{"formula": "Cr4OF11", "sg": "C2", "case": "temperature: 600 K", "xc": "r²SCAN+U", "κL ∥ a (within one 100 nm grain) [W/(m K)]": 6.3, "grain-interior phonon thermal conductivity parallel to b at 100 nm grain size [W/(m K)]": 5.0, "c-axis lattice thermal conductivity of a single 100 nm grain [W/(m K)]": 4.5}
{"formula": "MnCa2O4", "sg": "I4/mmm", "xc": "r²SCAN+U", "remark": "has imaginary modes", "most negative phonon frequency [cm^-1]": -129, "maximum phonon frequency [cm^-1]": 888, "highest LO phonon frequency at Γ [cm^-1]": 821}